Relaxed structures from a DFT study of Ru(cymene)(tmm) adsorbed on Ru(0001) precovered with 10.1 H per nm²

They can include metastable forms and reference structures, such as a clean host or a free molecule. Learned potentials proposed many of the starting structures, and made any amorphous part.

A slab (C14H36Ru101), relaxed in rev-vdW-DF2 with the first 50 atoms held:
151
Lattice="13.5531 0 0 -6.7765 11.7373 0 0 0 27.5" pbc="T T F"
Ru 0 1.565 6
Ru 2.711 1.565 6
Ru 5.421 1.565 6
Ru 8.132 1.565 6
Ru 10.842 1.565 6
Ru -1.355 3.912 6
Ru 1.355 3.912 6
Ru 4.066 3.912 6
Ru 6.777 3.912 6
Ru 9.487 3.912 6
Ru -2.711 6.26 6
Ru 0 6.26 6
Ru 2.711 6.26 6
Ru 5.421 6.26 6
Ru 8.132 6.26 6
Ru -4.066 8.607 6
Ru -1.355 8.607 6
Ru 1.355 8.607 6
Ru 4.066 8.607 6
Ru 6.776 8.607 6
Ru -5.421 10.955 6
Ru -2.711 10.955 6
Ru 0 10.955 6
Ru 2.711 10.955 6
Ru 5.421 10.955 6
Ru 1.355 0.782 8.138
Ru 4.066 0.782 8.138
Ru 6.777 0.782 8.138
Ru 9.487 0.782 8.138
Ru 12.198 0.782 8.138
Ru 0 3.13 8.138
Ru 2.711 3.13 8.138
Ru 5.421 3.13 8.138
Ru 8.132 3.13 8.138
Ru 10.843 3.13 8.138
Ru -1.355 5.477 8.138
Ru 1.355 5.477 8.138
Ru 4.066 5.477 8.138
Ru 6.777 5.477 8.138
Ru 9.487 5.477 8.138
Ru -2.711 7.825 8.138
Ru 0 7.825 8.138
Ru 2.711 7.825 8.138
Ru 5.421 7.825 8.138
Ru 8.132 7.825 8.138
Ru -4.066 10.172 8.138
Ru -1.355 10.172 8.138
Ru 1.355 10.172 8.138
Ru 4.066 10.172 8.138
Ru 6.777 10.172 8.138
Ru -1.354 3.916 10.248
Ru -0.005 1.558 10.27
Ru 2.708 1.561 10.274
Ru 5.422 1.565 10.264
Ru 8.141 1.56 10.274
Ru 10.851 1.558 10.268
Ru 1.352 3.914 10.268
Ru 4.065 3.915 10.258
Ru 6.779 3.914 10.26
Ru 9.493 3.913 10.266
Ru -2.71 6.259 10.262
Ru 0.003 6.261 10.261
Ru 2.713 6.261 10.266
Ru 5.423 6.259 10.253
Ru 8.132 6.261 10.268
Ru -4.067 8.604 10.256
Ru -1.352 8.607 10.267
Ru 1.36 8.602 10.255
Ru 4.067 8.617 10.271
Ru 6.776 8.617 10.269
Ru -5.427 10.954 10.266
Ru -2.708 10.952 10.27
Ru 0.003 10.951 10.268
Ru 2.721 10.951 10.266
Ru 5.422 10.953 10.273
Ru 1.369 0.788 12.347
Ru 9.476 0.789 12.348
Ru -0.012 3.126 12.346
Ru 10.857 3.127 12.347
Ru 4.095 5.473 12.331
Ru 6.75 5.472 12.332
Ru 2.712 7.829 12.327
Ru 5.424 7.784 12.307
Ru 8.134 7.83 12.326
Ru 4.073 0.781 12.387
Ru 6.775 0.78 12.385
Ru 12.2 0.785 12.389
Ru 2.739 3.141 12.387
Ru 8.108 3.141 12.388
Ru 5.422 3.154 12.359
Ru -1.356 5.459 12.382
Ru 1.38 5.491 12.396
Ru 9.464 5.492 12.396
Ru -2.728 7.837 12.388
Ru 0.019 7.837 12.39
Ru -4.071 10.162 12.353
Ru -1.353 10.178 12.39
Ru 1.363 10.161 12.354
Ru 4.053 10.153 12.379
Ru 6.795 10.153 12.377
H 5.421 0.005 13.443
H 9.502 2.349 13.398
H 1.342 2.351 13.396
H 4.067 2.369 13.434
H 6.774 2.372 13.432
H -2.704 4.7 13.417
H -0.006 4.702 13.414
H 2.739 4.712 13.432
H 8.102 4.712 13.432
H -1.354 7.04 13.401
H 1.374 7.049 13.438
H 9.464 7.049 13.438
H -2.729 9.385 13.434
H 0.021 9.382 13.436
H -4.085 11.71 13.417
H 1.378 11.708 13.417
H 5.424 7.372 14.173
C 4.18 10.167 14.722
C 6.671 10.167 14.722
C 12.202 0.668 14.777
C 4.204 11.623 14.777
C 6.647 11.623 14.784
H 0.818 0.406 14.94
H 10.032 0.406 14.933
H -0.465 2.642 14.918
H 11.312 2.641 14.918
C 5.426 9.433 14.929
H 3.234 9.688 14.975
H 7.617 9.688 14.975
H 3.257 7.619 15.236
H 7.593 7.618 15.233
C 5.425 7.942 15.175
C 12.201 2.1 15.28
C 4.155 7.415 15.841
C 6.696 7.414 15.839
H 4.226 6.322 15.941
H 6.625 6.321 15.939
H 12.201 2.148 16.38
Ru 5.426 10.921 16.527
H 4.02 7.855 16.839
H 6.832 7.853 16.837
C 10.995 0.032 18.113
C 13.411 0.033 18.111
H -0.098 1.125 18.086
H 10.951 1.124 18.088
H -5.962 11.266 18.264
H 3.263 11.264 18.267
C 5.428 9.701 18.351
H 4.506 9.148 18.537
H 6.351 9.149 18.535
C 5.427 11.125 18.551

A slab (H16Ru100), relaxed in rev-vdW-DF2 with the first 50 atoms held:
116
Lattice="13.5531 0 0 -6.7765 11.7373 0 0 0 27.5" pbc="T T F"
Ru 0 1.565 6
Ru 2.711 1.565 6
Ru 5.421 1.565 6
Ru 8.132 1.565 6
Ru 10.842 1.565 6
Ru -1.355 3.912 6
Ru 1.355 3.912 6
Ru 4.066 3.912 6
Ru 6.777 3.912 6
Ru 9.487 3.912 6
Ru -2.711 6.26 6
Ru 0 6.26 6
Ru 2.711 6.26 6
Ru 5.421 6.26 6
Ru 8.132 6.26 6
Ru -4.066 8.607 6
Ru -1.355 8.607 6
Ru 1.355 8.607 6
Ru 4.066 8.607 6
Ru 6.776 8.607 6
Ru -5.421 10.955 6
Ru -2.711 10.955 6
Ru 0 10.955 6
Ru 2.711 10.955 6
Ru 5.421 10.955 6
Ru 1.355 0.782 8.138
Ru 4.066 0.782 8.138
Ru 6.777 0.782 8.138
Ru 9.487 0.782 8.138
Ru 12.198 0.782 8.138
Ru 0 3.13 8.138
Ru 2.711 3.13 8.138
Ru 5.421 3.13 8.138
Ru 8.132 3.13 8.138
Ru 10.843 3.13 8.138
Ru -1.355 5.477 8.138
Ru 1.355 5.477 8.138
Ru 4.066 5.477 8.138
Ru 6.777 5.477 8.138
Ru 9.487 5.477 8.138
Ru -2.711 7.825 8.138
Ru 0 7.825 8.138
Ru 2.711 7.825 8.138
Ru 5.421 7.825 8.138
Ru 8.132 7.825 8.138
Ru -4.066 10.172 8.138
Ru -1.355 10.172 8.138
Ru 1.355 10.172 8.138
Ru 4.066 10.172 8.138
Ru 6.777 10.172 8.138
Ru -0.001 1.565 10.258
Ru 2.71 1.565 10.268
Ru 5.422 1.563 10.271
Ru 8.136 1.562 10.268
Ru 10.846 1.563 10.256
Ru -1.355 3.915 10.253
Ru 1.355 3.914 10.269
Ru 4.064 3.912 10.265
Ru 6.78 3.912 10.266
Ru 9.49 3.911 10.267
Ru -2.712 6.259 10.262
Ru 0.003 6.26 10.262
Ru 2.714 6.26 10.273
Ru 5.421 6.264 10.25
Ru 8.129 6.261 10.274
Ru -4.068 8.606 10.262
Ru -1.353 8.607 10.266
Ru 1.36 8.604 10.26
Ru 4.073 8.608 10.262
Ru 6.77 8.609 10.261
Ru -5.423 10.954 10.257
Ru -2.71 10.955 10.269
Ru 0.004 10.953 10.268
Ru 2.717 10.952 10.257
Ru 5.422 10.954 10.27
Ru 12.2 0.774 12.327
Ru 4.102 5.49 12.343
Ru 6.743 5.49 12.342
Ru 2.747 7.844 12.346
Ru 5.422 7.821 12.322
Ru 8.099 7.847 12.344
Ru 4.078 10.164 12.325
Ru 6.768 10.166 12.325
Ru 1.322 0.764 12.361
Ru 4.067 0.779 12.392
Ru 6.78 0.78 12.392
Ru 9.524 0.763 12.362
Ru -0.021 3.099 12.362
Ru 2.732 3.139 12.39
Ru 8.114 3.139 12.393
Ru 10.865 3.1 12.364
Ru 5.423 3.151 12.363
Ru -1.356 5.454 12.385
Ru 1.38 5.489 12.396
Ru 9.465 5.492 12.397
Ru -2.729 7.837 12.389
Ru 0.019 7.837 12.39
Ru -4.1 10.169 12.362
Ru -1.354 10.177 12.392
Ru 1.393 10.168 12.363
H 1.31 2.322 13.412
H 9.53 2.323 13.411
H 4.061 2.365 13.434
H 6.78 2.367 13.434
H -2.702 4.682 13.412
H -0.012 4.682 13.41
H 2.729 4.715 13.427
H 8.111 4.715 13.426
H -1.356 7.037 13.4
H 1.377 7.057 13.425
H 9.461 7.057 13.425
H -2.733 9.382 13.422
H 0.021 9.381 13.423
H -4.121 11.716 13.42
H -1.356 11.733 13.44
H 1.41 11.716 13.421
